compound & space group & case & functional & remark & formation energy [eV/atom] \\
\hline
Pd6SeS & C2/m & 2 + 2 superlattice & PBEsol & - & -0.21 \\
N1 Sn1 Ti3 & Cmcm & - & HSE06 & - & -1.05 \\
Bi1 Lu1 O2 Y1 & Cmme & 2 + 2 superlattice & HSE06 & doubtful: it includes the strain energy of another functional's geometry & -2.84 \\
Cs1 Cu3 K1 P2 Rb1 & R$\bar{3}$m & 2 + 2 superlattice & r²SCAN & - & -0.38 \\